DFT (LDA) predicts that Ca₂Ir₃As₄ [P4mm] (+0.75% axial strain in the [001] direction) (remark: doubtful) has a D(E) averaged from about 0.2 eV below to about 0.2 eV above E_F of 0.404 states/eV per atom. DFT-PBEsol gives Co5Al [P-62m] (at 8 GPa) a D(E) averaged from about 0.2 eV below to about 0.2 eV above E_F of 1.259 states/eV per atom, a spin polarization around the Fermi energy of -62.55 %, a maximum spin magnetic moment on a single atom of 1.346 μB, a magnetocrystalline anisotropy K per atom (K > 0 for an easy axis) of -0.002 meV/atom, a MAE per unit volume (positive for easy-axis anisotropy) of -0.028 MJ/m³ and an orbital moment m_orb of the most strongly magnetic element of 0.062 μB. DFT-r2SCAN gives CaLa₂Ag₆ [P6/mmm] (-0.8% axial strain in the [112̄0] direction) a D(E) averaged from about 0.2 eV below to about 0.2 eV above E_F of 0.717 states/eV per atom, a ΔE vs. the undeformed cell of 0.112 meV/atom and a σ (uniaxial, tension positive) of -0.260 GPa. DFT-PBEsol predicts that FeRh₄AuGa₂ [P4/mmm] (lattice parameters set to FeRh₄CuGa₂ values) has a D(E) averaged from about 0.2 eV below to about 0.2 eV above E_F of 0.627 states/eV per atom, a spin polarization around the Fermi energy of -33.71 % and a maximum spin magnetic moment on a single atom of 3.098 μB. DFT-HSE06 gives Sc2AgCu2 [I4/mmm] a D(E) averaged from about 0.2 eV below to about 0.2 eV above E_F of 0.376 states/eV per atom. DFT-PBEsol predicts that PuPd₃C [Pm3̄m] has a D(E) averaged from about 0.2 eV below to about 0.2 eV above E_F of 2.887 states/eV per atom, a spin polarization around the Fermi energy of 76.07 %, a single-crystal elastic constant C11 of 232.9 GPa, a single-crystal elastic constant C12 of 136.4 GPa, a single-crystal elastic constant C44 of -12.42 GPa and a maximum spin magnetic moment on a single atom of 4.933 μB. PBEsol+SOC predicts that MnFeGe [P6₃/mmc] (external pressure of 9 GPa) has a D(E) averaged from about 0.2 eV below to about 0.2 eV above E_F of 0.727 states/eV per atom, a maximum spin magnetic moment on a single atom of 2.165 μB and a maximum absolute local orbital moment of 0.017 μB. DFT (LDA) gives CsCd₄N₂As [P4/mmm] (lattice parameters set to CsZn₄N₂As values) a D(E) averaged from about 0.2 eV below to about 0.2 eV above E_F of 0.163 states/eV per atom. DFT-r2SCAN predicts that PtGe₂SeTe₂ [Imm2] has a D(E) averaged from about 0.2 eV below to about 0.2 eV above E_F of 0.231 states/eV per atom. DFT-PBEsol predicts that Mo2Co3Al [Cmmm] (at 2 GPa) has a D(E) averaged from about 0.2 eV below to about 0.2 eV above E_F of 0.797 states/eV per atom. MS-PBEl predicts that Hf₂SnO [Fdd2] (external pressure of 8 GPa) has a D(E) averaged from about 0.2 eV below to about 0.2 eV above E_F of 0.264 states/eV per atom. r2SCAN+rVV10 predicts that V₃Ru₂ [P4/mmm] (+2% (110) biaxial strain) has a D(E) averaged from about 0.2 eV below to about 0.2 eV above E_F of 1.106 states/eV per atom. rSCAN predicts that Ba₂IrO₄ [I4/mmm] (+1% (001) biaxial strain) has a D(E) averaged from about 0.2 eV below to about 0.2 eV above E_F of 0.545 states/eV per atom. HSE12s gives RhAgIr₆ [P4/mmm] a D(E) averaged from about 0.2 eV below to about 0.2 eV above E_F of 0.909 states/eV per atom, a Voigt–Reuss–Hill shear modulus of 157.3 GPa, a Young's modulus (Voigt–Reuss–Hill average) of 407.5 GPa, a single-crystal elastic constant C11 of 522.9 GPa, a single-crystal elastic constant C12 of 244.2 GPa and a single-crystal elastic constant C13 of 241.8 GPa. DFT-PBEsol gives LaNi₂Ge [Cmcm] (+0.8% (001) biaxial strain) a D(E) averaged from about 0.2 eV below to about 0.2 eV above E_F of 0.745 states/eV per atom, a ΔE vs. the undeformed cell of 0.914 meV/atom and a mean in-plane stress σ_∥ (positive = tensile) of 1.122 GPa. DFT-HSE06 predicts that AuMgBi [P3m1] has a D(E) averaged from about 0.2 eV below to about 0.2 eV above E_F of 0.302 states/eV per atom and an average band velocity magnitude at E_F of 10.96 10⁵ m/s. r2SCAN+SOC predicts that Zr₄AgIn₃ [P4/mmm] has a D(E) averaged from about 0.2 eV below to about 0.2 eV above E_F of 0.634 states/eV per atom. DFT-r2SCAN gives Y₅AuIn₄ [P4/mmm] a D(E) averaged from about 0.2 eV below to about 0.2 eV above E_F of 0.590 states/eV per atom. N12 gives AgHgAl₂O₄ [P6̄m2] a D(E) averaged from about 0.2 eV below to about 0.2 eV above E_F of 0.419 states/eV per atom. rMS-RPBEl gives BaLiSi [P6₃/mmc] a D(E) averaged from about 0.2 eV below to about 0.2 eV above E_F of 1.551 states/eV per atom. DFT-r2SCAN predicts that TiIrCu4 [F-43m] (-1.2% biaxial strain in the (001) plane) has a D(E) averaged from about 0.2 eV below to about 0.2 eV above E_F of 0.758 states/eV per atom and a mean in-plane stress σ_∥ (positive = tensile) of -4.318 GPa. HSEsol predicts that CaLaRu4Ge4 [P4/mmm] has a D(E) averaged from about 0.2 eV below to about 0.2 eV above E_F of 0.315 states/eV per atom. PBEsol+U+D3(BJ) predicts that GdSc₂ZnN [P4/mmm] has a D(E) averaged from about 0.2 eV below to about 0.2 eV above E_F of 0.739 states/eV per atom, a spin polarization around the Fermi energy of -24.24 %, a Voigt–Reuss–Hill shear modulus of 72.52 GPa, a Young's modulus (Voigt–Reuss–Hill average) of 177.9 GPa, a single-crystal elastic constant C11 of 210.1 GPa and a single-crystal elastic constant C12 of 82.16 GPa. DFT-HSE06 predicts that IrCuAl₂ [Cmme] has a D(E) averaged from about 0.2 eV below to about 0.2 eV above E_F of 0.049 states/eV per atom. PBEsol+SOC gives NbCu₃ [Fm3̄m] a D(E) averaged from about 0.2 eV below to about 0.2 eV above E_F of 0.374 states/eV per atom. DFT-PBEsol predicts that NiAg₈ [I4/mmm] (strained +6.75% in shear between [001] and [100]) has a D(E) averaged from about 0.2 eV below to about 0.2 eV above E_F of 0.340 states/eV per atom, a ΔE vs. the undeformed cell of 14.24 meV/atom and a shearing stress of 4.083 GPa. DFT-PBEsol gives ordered Hf₁.₅Ti₀.₅N [Amm2] (+1% (001) biaxial strain) a D(E) averaged from about 0.2 eV below to about 0.2 eV above E_F of 0.449 states/eV per atom, a ΔE vs. the undeformed cell of 4.048 meV/atom and a mean in-plane stress σ_∥ (positive = tensile) of 4.570 GPa. vdW-DF-cx gives Ru₃Mo₄ [I4/mmm] a D(E) averaged from about 0.2 eV below to about 0.2 eV above E_F of 1.261 states/eV per atom. r2SCAN+rVV10 gives SnBiTe3 [P21/m] (remark: doubtful) a D(E) averaged from about 0.2 eV below to about 0.2 eV above E_F of 0.498 states/eV per atom. DFT-PBEsol predicts that CrGa₂ [P6/mmm] has a D(E) averaged from about 0.2 eV below to about 0.2 eV above E_F of 0.576 states/eV per atom, an average band velocity magnitude at E_F of 3.823 10⁵ m/s, a spin polarization around the Fermi energy of 34.58 %, a single-crystal elastic constant C11 of 111.6 GPa, a single-crystal elastic constant C12 of 119.6 GPa and a single-crystal elastic constant C13 of 45.23 GPa. DFT-PBEsol predicts that HfAgZn₆ [P4/mmm] has a D(E) averaged from about 0.2 eV below to about 0.2 eV above E_F of 0.298 states/eV per atom. DFT-PBEsol predicts that Nb₈Ti [I4/mmm] (-3.6% (100) biaxial strain) has a D(E) averaged from about 0.2 eV below to about 0.2 eV above E_F of 1.489 states/eV per atom, a ΔE vs. the undeformed cell of 38.28 meV/atom and a mean in-plane stress σ_∥ (positive = tensile) of -9.934 GPa.